First-principles data

CsCl-type RuV, under biaxial strain of -3% in the (111) plane by DFT-PBEsol => average DOS within approximately ±0.2 eV of the Fermi level 1.511 states/eV per atom, mean carrier speed at the Fermi energy 3.185 10⁵ m/s, total energy per atom referenced to zero strain 33.34 meV atom⁻¹, avg. in-plane stress (+ = tension) -14.27 GPa
NbRh2Zn (space group I4/mmm) by M11-L => average DOS within approximately ±0.2 eV of the Fermi level 0.357 states/eV per atom, mean carrier speed at the Fermi energy 5.932 10⁵ m/s
Au3Ag2 (space group C2/m), at 8 GPa by DFT-PBEsol => average DOS within approximately ±0.2 eV of the Fermi level 0.260 states/eV per atom
ordered PtSe1.5Te0.5 (space group P3m1) by r2SCAN+rVV10 => average DOS within approximately ±0.2 eV of the Fermi level 0.260 states/eV per atom
Bi3AlIn2 (space group Cm) by optB88-vdW => average DOS within approximately ±0.2 eV of the Fermi level 0.457 states/eV per atom
V3CN2 (space group Immm) by DFT-PBEsol => average DOS within approximately ±0.2 eV of the Fermi level 0.690 states/eV per atom, VRH shear modulus G 185.9 GPa, aggregate Young's modulus Y (VRH) 470.1 GPa, ν_VRH 0.264, longitudinal wave velocity of the polycrystalline aggregate 9.642 km s⁻¹, aggregate shear-wave velocity VS 5.460 km s⁻¹
In2Se (space group Cmcm) by optB86b-vdW => average DOS within approximately ±0.2 eV of the Fermi level 0.261 states/eV per atom
Al3GaN2As2 (space group P3m1) by LDA+SOC => average DOS within approximately ±0.2 eV of the Fermi level 0.078 states/eV per atom